Calculated properties

With DFT-HSE06, we obtain for a (101)-oriented surface of Y$_{6}$In$_{3}$O$_{2}$ in I4/mmm (9.1 Å film) a density of electronic states g(E) within roughly 0.2 eV on either side of the Fermi level of 0.492 states/eV per atom.
Calculations on a (001)-oriented surface of V$_{2}$W$_{5}$ in C2/m (13.7 Å film) with DFT-PBEsol yield a density of electronic states g(E) within roughly 0.2 eV on either side of the Fermi level of 0.662 states/eV per atom.
Calculations on a (0001)-cut slab of Ca$_{3}$Mg$_{4}$Y$_{2}$ (about 10 Å thick (on the ordered crystal's own axes), with Sr for the outermost Ca) with DFT-PBEsol yield a density of electronic states g(E) within roughly 0.2 eV on either side of the Fermi level of 1.046 states/eV per atom.
With DFT-PBEsol, we obtain for CaZn$_{2}$Al$_{2}$ in I4/mmm a density of electronic states g(E) within roughly 0.2 eV on either side of the Fermi level of 0.350 states/eV per atom.